{"compound": "MgAl2ON2HF", "space_group": "P-3m1", "method": "r2SCAN+rVV10", "energy of formation [eV/atom]": -2.13}
{"compound": "cubic ThPt3", "space_group": "Pm-3m, cubic", "method": "r2SCAN", "mean surface energy of the equilibrium shape [J/m²]": 1.31, "share of the equilibrium shape on its main form of face [%]": 78, "flatness of the equilibrium shape": 1, "elongation of the equilibrium shape": 1, "sphericity of the equilibrium shape": 0.91, "formation energy of a 5 nm particle [eV per atom]": -0.920}
{"compound": "cubic CsBeVO4", "space_group": "F-43m, cubic", "system": "neutral missing oxygen atom, O-rich conditions", "method": "r2SCAN", "defect formation energy [eV]": 5.62}
{"compound": "hexagonal La4Ni17Ru3(0001) surface", "space_group": "P-62m, hexagonal", "method": "r2SCAN", "surface energy [J/m2]": 1.99}